Ti2CN (P3m1, #156), uniaxially strained by +2.4% along [0001] by DFT (PBE) → average transverse strain -0.493 %
cubic spinel CdCr2O4 by PBE+U → magnetization M 0.86 μB/atom
TbVGe (Pnma, #62) by DFT (PBE) → atomic volume 20.0 Å^3/atom
In2TeSe, two-dimensional structure, isotropic in-plane strain of +1.5% by HSEsol → computed Eg^dir 1.758 eV
PdPtNi2 (Cmmm, #65) by LAK → DOS near EF (about ±0.2 eV) 0.942 states/eV per atom, mean carrier speed at the Fermi energy 3.560 10⁵ m/s, spin polarization ratio near the Fermi energy -69.64 %, largest on-site spin moment 0.989 μB
CoRh (C2/m, #12) by DFT (PBE) → DOS near EF (about ±0.2 eV) 1.622 states/eV per atom, mean carrier speed at the Fermi energy 2.596 10⁵ m/s, spin polarization ratio near the Fermi energy -8.29 %, largest on-site spin moment 1.739 μB, Drude plasma energy ħω_p averaged over directions 5.652 eV, orientation-averaged ρλ product 5.388 10⁻¹⁶ Ω m²
CuAl3 (P4/mmm, #123) by DFT (PBEsol) → transverse elastic wave velocity in the polycrystal 3.603 km/s, θD^el 487.2 K
antiperovskite La3InN (Pm-3m), +2.4% biaxial strain in the (001) plane, other dimensions held by MS2 → DOS near EF (about ±0.2 eV) 0.489 states/eV per atom